Calculated properties

According to DFT-HSE06, NiCoMn<sub>2</sub> (space group C2/m) has a volume of 10.1 Å³/atom.
According to DFT-PBEsol, Zr<sub>4</sub>AsS<sub>5</sub> (space group C2/m) has a volume of 20.9 Å³/atom.
At the DFT-r2SCAN level, Ti<sub>2</sub>SrBaO<sub>6</sub> (space group R3m) shows a volume of 12.5 Å³/atom.
According to r2SCAN+SOC, InCuPt<sub>2</sub> (space group I4/mmm) has a volume of 15.4 Å³/atom.